| Formula | Symmetry | Functional | Density of states N(E) averaged over approximately EF ± 0.2 eV [states/eV per atom] |
|---|---|---|---|
| Al3PdSi2Y3 | P-62m | DFT-r2SCAN | 0.370 |